Within r2SCAN+U, tetragonal BaTi<sub>2</sub>Nb<sub>2</sub>O<sub>6</sub> [No. 123] is found to have an electrons per atom (filled shells, O 2p) of 4.9 and a band centre from the Fermi level (filled shells, O 2p) of -5.25 eV.
Within r2SCAN, cubic HfRhPdGa [No. 216] is found to have a wavelength (dip in reflectance) of 610 nm and a reflectance (dip in reflectance) of 33 %.
Within HSE06, isokite (CaMg(PO<sub>4</sub>)F) is found to have a calculated band gap of 7.69 eV.
Within r2SCAN, tetragonal Y<sub>5</sub>AlSn<sub>2</sub> [No. 140] is found to have a magnetisation of 0.010 T and a spin polarisation at Fermi level of -46 %.
Within r2SCAN, SrMgAgSn2 [I-4m2] is found to have an electrons per atom (filled shells, Ag 4d) of 9.8, a band centre from the Fermi level (filled shells, Ag 4d) of -5.04 eV, an electrons per atom (filled shells, Sn 5s) of 1.6, a band centre from the Fermi level (filled shells, Sn 5s) of -7.63 eV, an electrons per atom (filled shells, Sn 5p) of 3.7 and a band centre from the Fermi level (filled shells, Sn 5p) of -2.36 eV.
CoRh5Ir2 [I4/mmm] was studied in r2SCAN, where its field gradient Vzz (Co) equals 4.21 ×10²¹ V/m², its field gradient's asymmetry (Co) equals 0.03, its quadrupole coupling size (Co) equals 42.8 MHz and its highest NQR line (Co) equals 9.16 MHz.
triclinic Pd<sub>4</sub>Cu<sub>5</sub>Sb [No. 2] was studied in r2SCAN, where its states at the Fermi level per eV per atom of its element (Pd 4d) equals 0.21, its states at the Fermi level per eV per atom of its element (Cu 3d) equals 0.11, its states at the Fermi level per eV per atom of its element (Sb 5s) equals 0.078 and its states at the Fermi level per eV per atom of its element (Sb 5p) equals 0.43.
Within r2SCAN, the 119Sn Mössbauer spectrum of Ba2Rh3InSn4 [P-4m2] is found to have a mean isomer shift against CaSnO3 or SnO2 of 1.88 mm/s.
orthorhombic YMgB [No. 63] was studied in r2SCAN, where its absorption of a small sphere in water (400 to 700 nm) equals 21 μm²/μm³ and its absorption of a small sphere in water (700 to 1350 nm) equals 5.3 μm²/μm³.
Within r2SCAN, Y2Ag3Si [Fmmm] is found to have a colour CIELAB (L*) of 78, a colour CIELAB (a*) of -2, a colour CIELAB (b*) of 16 and a colour CIELAB (C*) of 16.
Within r2SCAN, triclinic Li<sub>3</sub>ZnNb<sub>4</sub>O<sub>12</sub> [No. 1] is found to have a mean Bader basin volume (Li) of 3.2 Å³, a mean Bader basin volume (Zn) of 9.2 Å³, a mean Bader basin volume (Nb) of 9.2 Å³ and a mean Bader basin volume (O) of 13.3 Å³.
Within r2SCAN, tetragonal HfZn<sub>2</sub>In [No. 123] is found to have a colour CIELAB (L*) of 78, a colour CIELAB (a*) of -2, a colour CIELAB (b*) of 2 and a colour CIELAB (C*) of 3.
Ga2GeCl8 [C2/m] was studied in r2SCAN+rVV10 shifted to the HSE06 gap, where its onset of direct absorption at 1 per μm equals 4.81 eV, its calculated onset above band gap equals 0.24 eV, its onset of direct absorption at 10 per μm equals 4.84 eV, its direct absorption at 589 nm equals 0.00 per μm and its efficiency of an ideal solar cell 0.5 μm thick by direct absorption equals 0.0 %.
Within r2SCAN, tetragonal Mg<sub>5</sub>CuZn<sub>4</sub> [No. 123] is found to have a reflectance (450 nm) of 82 %, a reflectance (550 nm) of 83 %, a reflectance (633 nm) of 90 % and a reflectance (650 nm) of 90 %.
Mg6IrAg3 [P21/m] was studied in r2SCAN, where its volume equals 17.8 Å³/atom.
Within r2SCAN, tetragonal SrZrPt<sub>2</sub> [No. 123] is found to have a states at the Fermi level per eV per atom of its element (Sr 4d) of 0.39, a states at the Fermi level per eV per atom of its element (Zr 4d) of 0.83 and a states at the Fermi level per eV per atom of its element (Pt 5d) of 0.18.